{"compound": "Li6Co7Al16", "space_group": "Fm-3m, No. 225", "system": "wavelength: 633, thickness: 10", "method": "PBEsol, from the optical spectrum", "plasma frequency of the conduction electrons [eV]": 2.77}
{"compound": "ThAl2C2", "space_group": "P-3m1", "method": "r²SCAN, from the optical spectrum", "plasma frequency of the conduction electrons [eV]": 3.44}
{"compound": "SrCu4P2", "space_group": "R-3m, No. 166", "method": "r²SCAN, from the optical spectrum", "plasma frequency of the conduction electrons [eV]": 2.94}
{"compound": "ThSiS", "space_group": "I4/mmm, No. 139", "system": "wavelength: 633, thickness: 10", "method": "r²SCAN+rVV10, from the optical spectrum", "plasma frequency of the conduction electrons [eV]": 3.42}